- ScRuSn (I4/mmm): r²SCAN density 7.19 g/cm³, energy above competing phases -69 meV/atom, cohesive energy 5.16 eV/atom, states at Fermi level 0.26 per eV per atom
- Ag3SbS4 (Pmn2_1, no. 31), F_i: the study of a defect in HSE06 (with r2SCAN's lattice and size correction) defect's acceptor level by HSE06, above the valence-band top 0.17 eV, defect's deepest level by HSE06, from the nearer band edge 0.17 eV